Simulation summary

## bare TiN(100) versus amorphous Si3N4 with 4.3 NH2 and 4.3 NH per nm², initial uptake of (benzene)(1,3-cyclohexadiene)ruthenium after the inhibitor butanethiol (100 Pa; a layer with a one-molecule gap in each cell wherever it stays), precursor at 10 Pa
transition-state theory on rev-vdW-DF2//r2SCAN+rVV10 (no better than guessing on published processes) results
remark: this method missed its lab check on sticking probabilities; first steps on ideal surfaces, not a film's selectivity; one patch of a glass that a learned potential made; the limits are for a further step that takes 1 s or no time; the slab has a lower form; this approach missed its lab check on selectivity; uptake on Si3N4 may be too low; uptake on TiN(100) is rough
lower limit of log10(uptake rate on TiN(100) / uptake rate on Si3N4) at 150 °C: -35.4
lower limit of log10(uptake rate on TiN(100) / uptake rate on Si3N4) at 250 °C: -28.7
lower limit of log10(uptake rate on TiN(100) / uptake rate on Si3N4) at 350 °C: -24.1
log10 of the TiN(100)/Si3N4 uptake rate ratio, upper limit, at 150 °C: -29.6
log10 of the TiN(100)/Si3N4 uptake rate ratio, upper limit, at 250 °C: -21.2
log10 of the TiN(100)/Si3N4 uptake rate ratio, upper limit, at 350 °C: -16.7